DFT results

* Os2O2BrCl3 [C2]: MACE-MPA-0 (machine-learned potential) (remark: doubtful: it includes the strain energy of another functional's geometry) energy of mixing from OsOCl2 and OsOBr2 in the Immm structure -3.712 meV/atom